First-principles data

| formula | symmetry | method | formation energy [eV/atom] |
|---|---|---|---|
| AuCaSb | No. 186 | r²SCAN-L | -0.84 |
| AgAu4Ga | No. 65 | BLYP | -0.03 |